Q: What does r2SCAN+U give for YTi(PO4)2 (space group #5)?
A: The hull distance is 44 meV per atom and the mass density is 3.76 g/cc.